Computed values

A Ga atom (bonded to 5 O; to 4 O without the defect; 3.48 Å from the defect) at an O vacancy (charge +2; the missing O was bonded to 1 In and 3 Zn; nearest metals Zn at 2.0 Å, In at 2.2 Å, Zn at 2.4 Å, Zn at 2.7 Å and Zn at 3.3 Å) in InGaZnO4 in the amorphous state was studied in r²SCAN (remark: not checked against measurements; a learned potential made the glass; includes a lasting rearrangement of the glass; without the cell's charged background, about 0.2 eV higher per unit of positive charge; with the core hole its sign may differ), where its initial-state Ga 1s core-level shift (CLS) from the mean Ga binding energy in the defect-free film equals -0.12 eV and its initial-state contribution to the Ga 1s binding energy shift, referenced to the same atom with no defect present equals 0.12 eV.